ZrWGe4 in P6422, (11-22) surface / DFT-r2SCAN / surface energy γ: 1.2 J m-2
HfTa2N5 in Cmcm, (110)-oriented surface / DFT-r2SCAN / surface energy γ: 0.4 J m-2